First-principles data

compound  symmetry  case  method  remark  result
NiNb4S8  P63/mmc, hexagonal  -  r2SCAN  -  net magnetic moment μ 0.13 Bohr magnetons per atom
BiIn2GaS6  P21/m  Sn on Bi's site  HSE06  further charges may be stable  (+1/-1) thermodynamic transition level above the valence band edge 1.07 eV; (+1/-1) thermodynamic transition level below the conduction band edge 1.65 eV
tetragonal NaBH4  P42/nmc, tetragonal  Ca_Na center, in equilibrium with the competing phases the host would decompose into  r2SCAN with HSE06 band edges  -  defect formation energy of the +1 charge state for EF at the valence band edge -3.71 eV; defect formation energy of the 0 charge state for EF at the valence band edge 2.74 eV; defect formation energy of the -1 charge state for EF at the valence band edge 9.92 eV
rhombohedral SbI3  R-3  Te on Sb's site, in equilibrium with the phases into which the crystal would decompose  r2SCAN+rVV10 with HSE06 band edges  -  defect formation energy of the +1 charge state for EF at the valence band edge 0.66 eV; defect formation energy of the 0 charge state for EF at the valence band edge 1.86 eV; defect formation energy of the -1 charge state for EF at the valence band edge 3.20 eV